Computed values

According to DFT-HSE06, the $\mathrm{B_{Al}}$–$\mathrm{B_{Al}}$ pair in aluminum nitride (AlN) (charge +1, spin 1/2, about C1 symmetry, nucleus: N with 1 B at 1.60 Å and 2 Al at 1.94 to 1.96 Å, with the most spin) has a net p spin on the atom (in its PAW sphere) of 0.518 electrons. According to DFT-HSE06, the $\mathrm{Al_{Hf}}$–$\mathrm{Al_{Hf}}$ pair in hafnium oxide (HfO$_{2}$) (Pca2$_{1}$, #29) (charge -1, spin 1/2, about C1 symmetry, nucleus: O with 1 Al at 1.86 Å and 1 Hf at 2.20 Å, with the most spin) (remark: this charge is never the stable one; the electron may be partly the host's own) has a net p spin on the atom (in its PAW sphere) of 0.605 electrons. According to DFT-HSE06, Cu on Ge's site in rutile GeO2 (P42/mnm) (charge +1, spin 2, about C2v symmetry, nucleus: O with 2 Ge at 1.83 to 1.87 Å and 1 Cu at 1.90 Å, 1.9 Å from the atom with the most spin, mean of 2 alike) has a net p spin on the atom (in its PAW sphere) of 0.145 electrons. According to DFT-HSE06, the $\mathrm{Co_{Ti}}$ defect in anatase (TiO$_{2}$) (charge +2, spin 3/2, about C1 symmetry, nucleus: O with 3 Ti at 1.91 to 2.00 Å, 4.19 Å from the atom with the most spin) (remark: a lower, rearranged state exists) has a net p spin on the atom (in its PAW sphere) of 0.025 electrons. According to DFT-HSE06, Be on Ga's site next to Li on Ga's site in β-Ga2O3 (C2/m) (charge 0, spin 1/2, on the Ga site with 4 O at a mean 1.84 Å and the Ga site with 4 O at a mean 1.84 Å, about C1 symmetry, nucleus: Be with 3 O at 1.61 to 1.65 Å, part of the defect, 3.09 Å from the atom with the most spin) has a net p spin on the atom (in its PAW sphere) of -0.003 electrons. At the DFT-HSE06 level, the $\mathrm{B_{Si}}$–$\mathrm{V_{O}}$ pair in Hf1 O4 Si1 (I4$_{1}$/amd, #141) (charge 0, spin 1/2, about Cs symmetry, nucleus: O with 1 B at 1.39 Å and 2 Hf at 2.25 Å, 4.42 Å from the atom with the most spin) shows a net p spin on the atom (in its PAW sphere) of 0.012 electrons. At the DFT-HSE06 level, the $\mathrm{Os_{Zr}}$ defect in m-ZrO$_{2}$ (charge +2, spin 1, about C1 symmetry, nucleus: O with 1 Os at 2.01 Å and 3 Zr at 2.21 to 2.35 Å, 2.01 Å from the atom with the most spin) shows a net p spin on the atom (in its PAW sphere) of 0.041 electrons. At the DFT-HSE06 level, Ga on Al's site next to La on Al's site in alpha-Al2O3 (R-3c) (charge -1, spin 1/2, about C1 symmetry, nucleus: O with 2 Al at 1.79 to 1.90 Å, 1 Ga at 2.12 Å and 1 La at 2.13 Å, 2.12 Å from the atom with the most spin) (remark: this charge is never the stable one) shows a net p spin on the atom (in its PAW sphere) of 0.030 electrons. According to DFT-HSE06, the $\mathrm{Li_{Ga}}$–$\mathrm{Mn_{Ga}}$ pair in gallium nitride (GaN) (charge +1, spin 1/2, about Cs symmetry, nucleus: Li with 3 N at 1.93 to 2.11 Å, part of the defect, 3.01 Å from the atom with the most spin) (remark: the ground state is unsure; may not be the lowest state of this charge; may be spin-contaminated) has a net p spin on the atom (in its PAW sphere) of -0.001 electrons. According to DFT-HSE06, the $\mathrm{Zr_{Si}}$–$\mathrm{Cu_{i}}$ pair in alpha-quartz SiO$_{2}$ (charge +2, spin 1/2, about C1 symmetry, nucleus: O with 2 Si at 1.68 Å and 1 Cu at 1.92 Å, 1.92 Å from the atom with the most spin) has a net p spin on the atom (in its PAW sphere) of 0.035 electrons. At the DFT-HSE06 level, the $\mathrm{Mg_{B}}$–$\mathrm{V_{N}}$ pair in h-BN (at the measured lattice, charge +1, spin 1/2, about Cs symmetry, nucleus: N with 3 B at 1.44 Å, 2.44 Å from the atom with the most spin, mean of 2 alike) shows a net p spin on the atom (in its PAW sphere) of 0.020 electrons. According to DFT-HSE06, the $\mathrm{Li_{Mg}}$ defect in magnesium oxide (MgO) (charge +1, spin 1, about Cs symmetry, nucleus: O with 5 Mg at 2.07 to 2.11 Å and 1 Li at 2.09 Å, 2.97 Å from the atom with the most spin) (remark: HSE06, which gave the structure, may spread the hole too far) has a net p spin on the atom (in its PAW sphere) of 0.083 electrons.